DFT results

r2SCAN meta-GGA predicts that Cu4Zn3Ga2 (space group P4/mmm) has a bulk elastic modulus of 118 GPa.
Boltzmann equation in r²SCAN+U gives Fe4OF6 (space group C2/c) an average frequency-normalised phonon broadening at 300 K at the r2SCAN+U level of 9.4 %.
G0W0@r²SCAN, before the exciton gives Na2SrO2 (space group P-3m1) a calculated fundamental gap from G0W0 without electron–hole interaction of 5.19 eV.
HSE06 hybrid DFT predicts that Li2MnSnSe4 (space group I-4) has a calculated minimum vertical gap between the valence and conduction bands of 2.54 eV and a calculated energy gap including spin-orbit interaction of 2.47 eV. In experiments on Li2MnSnSe4 (orthorhombic), the band gap is 2.03 eV.
HSE06 hybrid DFT predicts that InTa3O9 (space group P21/m) has a calculated band gap E_g of 4.50 eV.
r²SCAN+rVV10, for the best-conducting or the mean polarisation gives Sc6CoSb2 (space group P-62m) (remark: above a zero of ε1 at 0.46 eV that is too damped to count) an E_pl of the lowest plasmon mode (best-conducting or average polarization) of 14.88 eV.
r2SCAN meta-GGA gives BaCaAg3 (space group Cmcm) a ρ_ph(300 K) along the best-conducting direction (r2SCAN, SOC-corrected where applicable) of 13.89 μΩ cm.
Boltzmann equation in r²SCAN predicts that ZnAlAsS (space group R3m) has a relative coherence contribution to the lattice thermal conductivity at 300 K (BTE, r2SCAN) of 1.00 %, a κ_L anisotropy (max/min) at 300 K from the r²SCAN phonon BTE of 1.00, a lowest directional κ_L at 300 K (r2SCAN) of 17.5 W/m-K, an average relative linewidth ⟨Γ/ω⟩ at 300 K from the r2SCAN phonon Boltzmann equation of 1.00 % and an average lattice thermal conductivity at 300 K from the Boltzmann transport equation with r2SCAN of 17.55 W/m-K.